DFT results

r2SCAN+rVV10 gives tetragonal La<sub>4</sub>Zn<sub>3</sub>Bi<sub>8</sub> (I-42m, No. 121) an unscreened intraband plasma energy of 4.42 eV, a minimum unscreened plasma energy over polarizations of 1.18 eV, a lowest bulk plasmon energy of 12.36 eV, a fraction of incident sunlight absorbed by an opaque specimen of 46 %, a luminous transmittance of a 10 nm thick film of 21 % and a width of the hyperbolic frequency range of 0.51 eV.
r2SCAN+rVV10 gives CaIn2Bi2 (P63/mmc) a cell volume per atom of 34 Å^3/atom.
r2SCAN+rVV10 predicts that ScI3 (R-3) has an energy offset between the first and second valence bands of 0.00 eV.
r2SCAN+rVV10 shifted to the HSE06 gap predicts that orthorhombic CdSnAsP (I2<sub>1</sub>2<sub>1</sub>2<sub>1</sub>, No. 24) has a RI (long-wavelength limit) of 3.37, an electronic dielectric constant of 11.4, a refractive index n (λ = 589 nm) of 4.10, a double refraction at long wavelengths of 0.049, a refractive-index anisotropy at 589 nm of 0.109 and a direct absorption onset at α = 1 μm⁻¹ of 0.85 eV.
HSE06 gives FeOF (P42/m) a calculated smallest direct gap of 3.86 eV.
r2SCAN predicts that SrTa2O6 (P4/mmm) has a m* of holes parallel to the (001) plane of 2.4 m0 and an effective mass of holes in the c direction of 1.4 m0.
HSE06 predicts that TlCaTiCl6 (C2/c) has a calculated band-gap energy of 2.6 eV.
r2SCAN+rVV10 predicts that triclinic (2,2'-bipyridine)tetrachloroplatinum(IV) (P-1, No. 2) has a main component V<sub>zz</sub> of the EFG tensor at N of -3.36 ×10²¹ V/m², a quadrupole asymmetry parameter for nitrogen of 0.21, a magnitude of the N quadrupole coupling constant of 1.66 MHz and a highest N NQR frequency of 1.33 MHz.